First-principles data

* sphalerite-type BeO with Zn occupying 16.7% of the cation sublattice, stress-free, one quasi-random Be40Zn8O48 cell: r²SCAN+rVV10 average effective coordination number of Be 4.0, average length of bonds to Be 1.659 Å, average effective coordination number of Zn 4.0, average length of bonds to Zn 1.908 Å, average effective coordination number of O 3.7, average length of bonds to O 1.673 Å